Simulation summary

## CuAuSb [F-43m, #216], in the AuSnSb lattice
r2SCAN results
average nearest-neighbor distance: 2.940 angstrom
average distance from the Cu site to its 4 nearest neighbors: 2.940 angstrom

## ZnAg2GeS4 [Pc, #7], in the Ag2ZnSiS4 lattice
r2SCAN results
average nearest-neighbor distance: 2.296 angstrom
average distance from the Ge site to its 4 nearest neighbors: 2.217 angstrom

## cadmium orthosilicate [P-3m1, #164], in the Zn2SiO4 lattice
r2SCAN results
average nearest-neighbor distance: 1.743 angstrom
average distance from the Cd site to its 6 nearest neighbors: 2.158 angstrom

## Mo3Nb2Hf [Cmmm, #65], in the TaNb2Mo3 lattice
r2SCAN results
average nearest-neighbor distance: 2.736 angstrom
average distance from the Hf site to its 8 nearest neighbors: 2.817 angstrom

## CdRb2Cs2P2 [R-3m, #166], in the Cs2K2CdP2 lattice
r2SCAN results
average nearest-neighbor distance: 3.061 angstrom
average distance from the Rb site to its 9 nearest neighbors: 3.741 angstrom

## ScRbCs2F6 [Fm-3m, #225], in the Cs2RbAlF6 lattice
r2SCAN results
average nearest-neighbor distance: 2.284 angstrom
average distance from the Sc site to its 6 nearest neighbors: 1.985 angstrom

## ZrTiSSe3 [P3m1, #156], in the TiPtSSe3 lattice
r²SCAN+rVV10 results
average nearest-neighbor distance: 2.558 angstrom
average distance from the Zr site to its 6 nearest neighbors: 2.591 angstrom

## B3NP2 [Imm2, #44], ε = +3.6% along [001], all other strain components zero
r2SCAN results
average nearest-neighbor distance: 1.743 angstrom
minimum distance from P to its nearest neighbors: 1.947 angstrom
d_max from P to its first coordination shell: 1.989 angstrom